| Crystal | Symmetry | System | Theory | Bulk modulus [GPa] |
|---|---|---|---|---|
| ZnAg₂SiTe₄ | I4̄2m | - | MACE-MPA-0 (machine-learned potential) | 39 |
| TiPd2O6 | P-31m | - | vdW-DF | 182 |
| NiMoNb₂ | Fm3̄m | - | PBEsol | 216 |
| ZnAuAgSiTe₄ | I4̄ | - | r2SCAN | 51 |
| Ir₃Fe | Pm3̄m | in the unit cell of UIr₃ | LDA | 124 |
| CsGeBiCl6 | P312 | - | PET-OMAD-S (machine-learned potential) | 12 |
| IrCu₅ | Amm2 | - | PET-OMat-S (machine-learned potential) | 167 |
| CsScTe2 | P63/mmc | - | SevenNet-0 (machine-learned potential) | 22 |
| AgCu2 | Cmcm | - | r2SCAN | 129 |
| Al₅PtMoNb | Pmm2 | - | PET-OMAD-S (machine-learned potential) | 146 |
| ordered SnNBr₀.₅I₀.₅ | Pmm2 | - | r2SCAN+D3(BJ) | 41 |
| PtCo2PdNi4 | Pmmm | - | MACE-MPA-0 (machine-learned potential) | 203 |